DFT results

According to HSE06, Sr substituting for Ca in CaCu3S3 (R-3) (1 in 8) has a DOS within ~0.4 eV of E_F of 0.468 states/eV per atom.